At the HISS level, the (110) surface of Rb2RhCo2S4 (Fmmm) (4.9 Å film) shows a VBM depth below vacuum of 3.81 eV. According to DFT (PBEsol), a (101) surface slab of Mg$_{5}$PdAg$_{4}$ (roughly 13 Å in thickness, a {510} face of the cubic parent, outermost silver substituted with copper) has an avg. NN distance r$_{NN}$ of 2.746 Å, an out-of-plane distance between the outermost atoms of 11.76 Å and a distance from a substituted site to the nearest host atom in the film of 2.568 Å. At the r2SCAN+D3(BJ) level, chlorine on the sulfur site (site 3 of 3) in monoclinic Ti$_{2}$Pt$_{2}$S$_{3}$Se$_{5}$ (Pm) (8.33% Cl doping) shows a N(E) within ~0.4 eV of E$_{F}$ of 0.340 states/eV per atom. According to HSE06 hybrid DFT, a neutral zinc monovacancy (site 1 of 6) in monoclinic MgCdZn$_{6}$O$_{8}$ (Pm) (32 atoms/cell) has a calculated largest spacing between adjacent energy levels near the Fermi level of 1.484 eV, a calculated highest occupied to lowest unoccupied eigenvalue gap of 0.356 eV, a net spin magnetization integrated over the cell of 2 Bohr magnetons and a max. atomic spin moment m$_{s}$ of 0.510 Bohr magnetons. According to HSE06 hybrid DFT, tetragonal Ir$_{2}$Rh$_{2}$Zn$_{2}$AlIn (P-42m) has an E$_{mix}$ (ref. IrRhZnAl and IrRhZnIn, both P-43m) of 26.16 meV atom⁻¹. At the HSE06 hybrid DFT level, chlorine on the boron site in CuAl2-type Cr$_{2}$B (25% Cl doping) shows a N(E) within ~0.4 eV of E$_{F}$ of 0.568 states/eV per atom. At the HSE06 hybrid DFT level, yttrium on the lanthanum site (15-fold site) in orthorhombic La$_{3}$AlO (Cmcm) (1 out of 18) shows a ΔE$_{sub}$ of -0.22 eV. At the r2SCAN+D3(BJ) level, Bi substituting for Mo (site 2 of 2) in TiMo2S6 (Cm) (1 in 6) shows a N(E) within ~0.4 eV of E$_{F}$ of 0.327 states/eV per atom. According to r2SCAN meta-GGA, a neutral ruthenium monovacancy in tetragonal RuPtO$_{4}$ (I4$_{1}$md) (24-atom supercell, referenced to the pure elements) has a defect formation enthalpy ΔH$_{f}$ of 5.18 eV. At the optB88-vdW level, bismuth on the tin site in hexagonal Ti$_{2}$Sn (P6$_{3}$/mmc) (1 out of 12) (remark: doubtful: it includes the strain energy of another functional's geometry) shows a ΔE$_{sub}$ of 0.81 eV. According to DFT (PBEsol), a neutral native silver interstitial in tetragonal Ag$_{5}$Cu$_{2}$ (I4/mmm) (35 atoms/cell) has a N(E) within ~0.4 eV of E$_{F}$ of 0.273 states/eV per atom. At the DFT (PBEsol) level, manganese on the iron site in B2 FeSi (1 out of 16) shows a ΔE$_{sub}$ of -0.01 eV.